Computed values

[LAK + Boltzmann transport with a constant mean free path] IrGa₂ [Cmcm], r2SCAN cell and atomic positions, with b > c > a (remark: not checked against measurements): orbital contribution to the transverse MR ratio (3-axis avg., B·λ = 100 T·nm) = 0.54 %, orbital contribution to the transverse MR ratio (3-axis avg., B·λ = 1000 T·nm) = 22 %, longitudinal orbital MR (three-axis average, field × mean free path = 100 T nm) = 0.21 %, longitudinal orbital MR (three-axis average, field × mean free path = 1000 T nm) = 7.6 %
[TASK on r2SCAN+rVV10 geometries] orthorhombic (Pca2_1) HfO₂(001) ferroelectric capacitor with Ir(111) electrodes at zero bias, thickness 8 cation planes, fcc-Ir strained in plane to the ferroelectric, atomically sharp interfaces, monodomain, polarization with respect to the cubic fluorite phase (remark: the same calculation in HSE06 missed its lab check; the electrode is strained by up to 6.4%): Schottky barrier for electrons ΦBn (P away from the contact) = 3.43 eV, EC − EF at the interface that the polarisation points towards = 3.52 eV, hole barrier Φh at the interface with negative bound polarization charge = 2.40 eV, EF − EV at the interface that the polarisation points towards = 2.31 eV
[r2SCAN+rVV10 on r2SCAN geometries] barium interstitial in methylated silica glass (SiCOH) with two methyls per three silicon atoms, net charge 0, mean of per-cell minimum-energy sites (remark: not checked against measurements; the glass is a bond-switching model): solution energy referenced to bulk Ba = -0.28 eV, solution energy (atomic Ba reference) = -2.48 eV
[r2SCAN+rVV10//rev-vdW-DF2] reaction MoO₂Br₂* + B* → MoO₂Br* + BBr* on the Mo(110) surface (remark: the same calculation in rev-vdW-DF2 missed its lab check): activation energy Ea (reference: reactants adsorbed separately) = 1.10 eV